Computed values

r2SCAN meta-GGA run on CaScRuH6 (F-43m) finished: net magnetic moment μ = 0.07 μB/atom
r²SCAN+rVV10 run on K3SnS3 (C2/m) finished: net magnetic moment μ = 0.00 μB/atom